DFT results

YbNi$_{2}$As$_{2}$ in I4/mmm by DFT (PBEsol) (remark: doubtful: the average over energy may be far from the value at the Fermi level itself, and can even change the other way) → mean density of states in a window of roughly ±0.2 eV centred on E$_{F}$ 0.955 states/eV per atom